Simulation summary

We ran HSE06 (relaxed in HSE06) on a-In-Ga-Zn-O (In:Ga:Zn = 4:1:1) containing an H_i defect (remark: a learned potential made the glass; not checked against measurements; the RPA puts such levels lower in energy; some of its traps are shallow in r2SCAN, and may ionise in a larger cell) and found that its std. dev. of ε(+1/-1) across sites, each charge state taken after any hop to lower energy is 0.22 eV.
When amorphous gallium tin oxide (Ga:Sn = 1:1 in atomic ratio) with interstitial hydrogen is calculated with DD-PBE0 (remark: a learned potential made the glass; not checked against measurements; some of its traps are shallow in r2SCAN, and may ionise in a larger cell), the standard deviation of the (+1/-1) charge transition level over sites is 0.18 eV and the std. dev. of ε(+1/-1) across sites, each charge state taken after any hop to lower energy is 0.18 eV.
When V_O containing one H in amorphous In_3Hf_1Zn_2O_x is calculated with HISS (remark: a learned potential made the glass; not checked against measurements; some of its traps are shallow in r2SCAN, and may ionise in a larger cell; at some sites another trap is over 1 eV lower), the standard deviation of the (+1/-1) charge transition level over sites is 0.41 eV and the std. dev. of ε(+1/-1) across sites, each charge state taken after any hop to lower energy is 0.35 eV.